Computed values

crystal & case & method & remark & IR intensity per cell from the dynamic dipole normal to the surface [km/mol] \\
\hline
α-cristobalite SiO$_2$(101) surface with 4.9 single silanol groups per nm² & band of the bend of OH bonded to Ru and Si (one mode per cell) at the reacting site after the step O-Ru(C5H5)(CO)2* + H2O → O-Ru(OH)(CO)2* + CpH (earlier: RuCpEt(CO)2 binds at O-H and loses Et as C2H6), computational cell 1.6 nm² in area & rev-vdW-DF2 & not checked against measurements; the product may have lower forms & 43 \\